Computed values

H8SeSr8Te3 (space group C2/m) by r2SCAN meta-GGA -> mean electron mass 0.43 m_e